Simulation summary

According to DFT-PBEsol, Hf2N4ScTi in Cmmm, #65 has a net moment of 0.0 μB per atom.
According to r²SCAN+rVV10, from the optical spectrum, Bi2Na3Sn in Fmm2, #42 has a plasma energy of the free electrons of 3.47 eV.
At the DFT-r2SCAN level, B2Mo2Ta5W2 in Cmmm, #65 shows a shear modulus of 113 GPa and a Young's modulus of 297 GPa.
According to DFT-r2SCAN, O6SnTa2 in Pc, #7 has a density of 7.94 g/cm³ and a cohesive energy of 6.66 eV/atom.